First-principles data

Ge3O8Sn3Zn2 (P4mm), at the lattice parameters of Zn2Cd3Sn3O8 | rev-vdW-DF2 | mean distance to the nearest neighbour: 2.155 Å | mean distance from the Ge site to its 4 nearest neighbours: 2.193 Å
Cs2InCuO2 (C2/m), on the lattice of Cs2AgCuO2 | PBEsol | mean distance to the nearest neighbour: 2.229 Å | mean distance from the In site to its 2 nearest neighbours: 2.296 Å
SbNbSe4 (P-6m2), on the lattice of SbNbS4 | PBE+D3(BJ) | mean distance to the nearest neighbour: 2.662 Å | mean distance from the Se site to its 3 nearest neighbours: 2.662 Å
Ni3PdSi4 (Pm), ε = +1% along [100], all other strain components zero | PBE | mean distance to the nearest neighbour: 2.328 Å | shortest distance from Ni to its first shell of neighbours: 2.267 Å | longest distance from Ni to its first shell of neighbours: 2.797 Å
AlGaN2 (P3m1), +3% [0001]/[1-100] shear strain | PBE | mean distance to the nearest neighbour: 1.924 Å | shortest distance from N to its first shell of neighbours: 1.910 Å | longest distance from N to its first shell of neighbours: 1.988 Å
H3O3Sc (P6_3), at the lattice parameters of YH3O3 | PBEsol | mean distance to the nearest neighbour: 1.152 Å | mean distance from the Sc site to its 12 nearest neighbours: 2.449 Å
Au2Li (P6/mmm) | PBEsol (remark: doubtful) | mean distance to the nearest neighbour: 2.696 Å | mean distance from the Au site to its 11 nearest neighbours: 2.868 Å
O2V (P4_2/mnm), at the lattice parameters of NbO2 | LDA | mean distance to the nearest neighbour: 1.924 Å | mean distance from the V site to its 6 nearest neighbours: 2.008 Å
CdSSeSn, two-dimensional (2D) nanosheet | PBEsol | mean distance to the nearest neighbour: 2.558 Å | height between the outermost atoms: 2.713 Å | lattice constant a: 4.158 Å | lattice constant b: 4.299 Å | mean distance from the Cd site to its 3 nearest neighbours: 2.526 Å
MoPt (P-6m2), -3% biaxial (0001) strain at constant perpendicular cell length | PBEsol | mean distance to the nearest neighbour: 2.696 Å | shortest distance from Pt to its first shell of neighbours: 2.696 Å | longest distance from Pt to its first shell of neighbours: 2.728 Å
CdS (Cmcm), at the lattice parameters of MnS | PBEsol | mean distance to the nearest neighbour: 2.663 Å | mean distance from the Cd site to its 4 nearest neighbours: 2.679 Å
HfSeTe, two-dimensional (2D) nanosheet, isotropic in-plane strain of +3% | PBEsol | mean distance to the nearest neighbour: 2.741 Å | height between the outermost atoms: 3.228 Å | shortest distance from Te to its first shell of neighbours: 2.893 Å | longest distance from Te to its first shell of neighbours: 2.893 Å